DFT results

| crystal | case | functional | remark | XPS chemical shift of Zn 2p3/2 from the substrate component [eV] |
|---|---|---|---|---|
| hydroxylated wurtzite ZnO(0001), with 5.6 bridging OH per nm² | surface Zn atom (bonded to 4 O; 1.3 Å below the adsorbate-free surface's top heavy atom; one of 3 alike) beside intact adsorbed SiHCl3, coverage 0.92 per nm² | PBEsol ΔSCF on r2SCAN+rVV10 geometries | its lab check passed, but had no case like this; the slab has an unscreened polarization field; the slab's own field lowers the top's lines by roughly 0.2 eV against the substrate's; at best metastable, as a reacted form is lower; a bond of the surface opens | 0.54 |